Simulation summary

At the BEEF-vdW level, the (111) surface of La2NiGa6 [Fm-3m] (5.1 Å film) shows a density of states within about 0.2 eV of the Fermi level of 0.719 states/eV per atom. According to r2SCAN+SOC, the (010) surface of Ca3Au9Sn2 [C2/m] (10.4 Å film) (remark: doubtful) has a density of states within about 0.2 eV of the Fermi level of 0.368 states/eV per atom. According to SOGGA, AgGaSc2 [P4/mmm, #123] has a density of states within about 0.2 eV of the Fermi level of 0.721 states/eV per atom and a mean Fermi velocity of 3.266 10⁵ m/s. At the MS-B86bl level, ReS3Se3W2 [Cm, #8] shows a density of states within about 0.2 eV of the Fermi level of 0.514 states/eV per atom.